According to r²SCAN+rVV10, hexafluorobutadiene adsorbed on fluorinated bixbyite In2O3(111), with 3.4 bridging F per nm² (molecular adsorption, coverage 0.56 nm⁻²) (remark: electrons probably enter the slab's conduction band, so it's sensitive to the cell and method; a lower structure may have been missed; a bond of the surface opens) has a shortest C(adsorbate)-O(surface) bond length of 1.32 Å, a largest Δd(C-C) on adsorption of 0.195 Å and a largest change in C-F bond length on adsorption of 0.094 Å.